Simulation summary

When the (11-20) surface of MgCdSSe [P3m1] (10.4 Å film) is calculated with r2SCAN+rVV10, the IP is 6.44 eV. We ran hybrid DFT (HSE06) on Sn substituting for As (site 4 of 4) in In2Ga3AlAs6 [Pmm2] (1 in 12) and found that its theoretical gap between the highest occupied and lowest unoccupied levels is 0.000 eV. When Sc2PN [P4/mmm] is calculated with DFT (r2SCAN), the electronic DOS in a window of about ±0.4 eV centered on the Fermi energy is 0.070 states/eV per atom, the GH is 97.94 GPa, the VRH Young's modulus is 235.3 GPa, the alloy formation enthalpy from the Fm-3m parent compounds ScN and ScP is 425.9 meV per atom, the ν_VRH is 0.201 and the vL (polycrystal) is 8.460 km s⁻¹. When a (311)-oriented Pd surface (3.5-Å-thick slab) is calculated with hybrid DFT (HSE06), the electronic DOS in a window of about ±0.2 eV centered on the Fermi energy is 1.103 states/eV per atom. When VSeSH [Pm, No. 6] is calculated with r2SCAN+D3(BJ), the E_f is -0.69 eV atom⁻¹. We ran hybrid DFT (HSE06) on Ga4Al3P7 [I-4m2, No. 119] and found that its E_f is -0.61 eV atom⁻¹. When Sr on the Ba site (Sr_Ba) in Ba2CaF6 [Immm, No. 71] (site fraction 1/8) is calculated with hybrid DFT (HSE06) (remark: doubtful: it includes the strain energy of another functional's geometry), the energy of substitution is -0.12 eV. We ran optB86b-vdW on As on the Pt site (As_Pt) in Cu3Au-type TiPt3 (site fraction 1/24) and found that its electronic DOS in a window of about ±0.4 eV centered on the Fermi energy is 0.899 states/eV per atom.